r²SCAN predicts that a scandium atom occupying a titanium lattice site (Sc_Ti) in TiTaSi4 [C2] (1 in 5) has an a-axis length of 3.550 Å, a length of lattice vector b of 13.82 Å, a c of 3.584 Å, a mean dopant–neighbour distance over the 10 closest atoms of 2.698 Å and a relative change in volume per atom of 1.377 %.
LDA predicts that KLi3Nb4O12 [R3] has a mh* (harmonic average over directions) of 2.603 mₑ.
GGA-PBEsol predicts that the NiCu5 (100) surface [C2/m] (12.2 Å film) has a surface energy of 1.69 J/m2.
GGA-PBE gives the InAl3P4 (11-20) surface [P3m1] (5.9 Å film) an average nearest-neighbor distance of 2.373 Å, a distance between the top and bottom atomic planes of the slab of 4.640 Å and a shortest interatomic distance d_min of 2.318 Å.